Computed values

According to HSE, TiV2Sb (space group P4_2/mmc) has a density of states within about 0.2 eV of the Fermi energy of 0.746 states/eV per atom.

According to r²SCAN, Mg4IrPdIn2 (space group P-6m2) has a crystal density of 6.644 g/cm³, a ⟨d_NN⟩ of 2.718 angstrom, an a of 4.621 angstrom, a lattice constant c of 8.454 angstrom and an average nearest-neighbor distance at the 11-coordinate Pd site of 2.908 angstrom.